{"compound": "(11-20)-oriented trigonal Sc2BaS3 surface", "space_group": "P-3m1", "system": "9.5 Å thick layer", "method": "PBEsol", "density of states within about 0.2 eV of the Fermi level [states/eV per atom]": 0.513}